## Si3N4 (space group No. 10)
r2SCAN results
total magnetic moment per atom: 0.00 μB per atom